First-principles data

* clean W(110) surface, surface W atom (bonded to H and 10 W; level with the adsorbate-free surface's top heavy atom; one of 3 alike) beside the adsorbed product of the step Me* → CH2* + H* (earlier: Me is adsorbed alone), surface concentration Γ = 0.88 nm⁻²: r2SCAN+rVV10 (remark: the product may have lower forms) length of the W–H bond 2.03 Å, min. W-W bond distance 2.69 Å, largest bond length d(W–W) 3.18 Å